First-principles data

r²SCAN+rVV10 predicts that NpOBr4 (space group I4/m) has an in-plane electron effective mass m*ab of 17 m_0 and an electron effective mass me* along the c direction of 1.4 m_0.
r²SCAN+U predicts that OsPaFeO₆ (space group C2/c) has an electron effective mass along [010] of 1.1 m_0, an electron eff. mass (4° off the (100) normal) of 1.2 m_0 and an effective electron mass at 4° to the c direction of 2.4 m_0.
r²SCAN gives RuTlF₆ (space group R3̄m) an in-plane electron effective mass m*ab of 34 m_0 and an electron effective mass me* along the c direction of 14 m_0.
r²SCAN+rVV10 gives CuLaSrTe₃ (space group Pnma) an electron effective mass along [010] of 0.35 m_0, an electron effective mass me* along the c direction of 0.94 m_0 and an electron m* (∥ a) of 0.95 m_0.
r²SCAN+rVV10 gives Ba₄KSb₃O (space group I4/mcm) an in-plane electron effective mass m*ab of 0.59 m_0 and an electron effective mass me* along the c direction of 6.5 m_0.
r²SCAN+rVV10 gives VK₄S₄ (space group P4₂/nmc) an in-plane electron effective mass m*ab of 6.3 m_0 and an electron effective mass me* along the c direction of 7.2 m_0.
r²SCAN+rVV10 predicts that SrCa5Sb4 (space group C2/m) has an electron m* at 8° relative to the a axis of 0.43 m_0, an electron effective mass along [010] of 0.61 m_0 and a me* (8° from c*) of 1.3 m_0.
r²SCAN+U gives VO2 (space group I4/m) an in-plane electron effective mass m*ab of 14 m_0 and an electron effective mass me* along the c direction of 1.5 m_0.
r²SCAN gives NbTaO₅ (space group Pnma) an electron effective mass along [010] of 0.49 m_0, an electron effective mass me* along the c direction of 1.6 m_0 and an electron m* (∥ a) of 2.0 m_0.
r²SCAN gives Ti₃La₄O₁₂ (space group P1̄) an electron effective mass at 10° from the b axis of 5.5 m_0 and an electron m* at 15° relative to the a axis of 14 m_0.
r²SCAN predicts that GeO (space group P212121) has an electron effective mass along [010] of 0.30 m_0, an electron m* (∥ a) of 0.71 m_0 and an electron effective mass me* along the c direction of 1.3 m_0.
r²SCAN+rVV10 predicts that Bi₂SeCl₂ (space group C2/m) has an electron effective mass along [010] of 0.34 m_0, an effective electron mass at 4° to the c direction of 0.44 m_0 and an electron eff. mass (4° off the (100) normal) of 1.3 m_0.
r²SCAN gives LaNpN2Te (space group Cmcm) an electron effective mass me* along the c direction of 1.1 m_0, an electron m* (∥ a) of 4.1 m_0 and an electron effective mass along [010] of 23 m_0.
r²SCAN gives PbB₂F₈ (space group C2/m) an electron effective mass me* at 21° to [101̄] of 0.96 m_0, an electron effective mass along [010] of 1.1 m_0 and an electron effective mass me* at 29° to [101] of 1.5 m_0.
r²SCAN predicts that LiMgN₂H₁₈B₃ (space group P6₃/m) has an in-plane electron effective mass m*ab of 0.84 m_0 and an electron effective mass me* along the c direction of 0.88 m_0.
r²SCAN predicts that NpCr₂K₂S₆ (space group C2/m) has an electron effective mass along [010] of 0.97 m_0, an electron m* (∥ a) of 0.97 m_0 and an electron effective mass perpendicular to the ab plane of 6.5 m_0.
r²SCAN gives YNbON2 (space group Pmc21) an electron m* (∥ a) of 0.74 m_0, an electron effective mass me* along the c direction of 1.1 m_0 and an electron effective mass along [010] of 1.1 m_0.
r²SCAN gives ScCaIO₆ (space group P3̄1c) an in-plane electron effective mass m*ab of 0.77 m_0 and an electron effective mass me* along the c direction of 1.7 m_0.
r²SCAN+rVV10 predicts that PbLaInCl6 (space group P-31c) has an electron effective mass me* along the c direction of 35 m_0.
r²SCAN+rVV10 gives PuSbI₆ (space group C2) an electron eff. mass (10° off the (100) normal) of 21 m_0 and an effective electron mass at 10° to the c direction of 38 m_0.
r²SCAN+rVV10 gives K3LaAc2S6 (space group C2/m) an electron effective mass me* at 15° to [101̄] of 0.67 m_0 and a conduction-band effective mass normal to that direction of 0.63 m_0.
r²SCAN+rVV10 predicts that InBa₃As₃ (space group Pnma) has an electron effective mass along [010] of 0.17 m_0, an electron m* (∥ a) of 1.3 m_0 and an electron effective mass me* along the c direction of 1.6 m_0.
r²SCAN+rVV10 gives Sr2SnBiP (space group P21/m) an electron effective mass along [010] of 0.079 m_0, an electron effective mass me* along the c direction of 0.20 m_0 and an electron effective mass perpendicular to the bc plane of 0.78 m_0.
r²SCAN gives SrCu(HF2)F4 (space group P-1) an electron effective mass me* at 14° to [11̄0] of 4.3 m_0 and an electron effective mass me* at 13° to [101̄] of 9.6 m_0.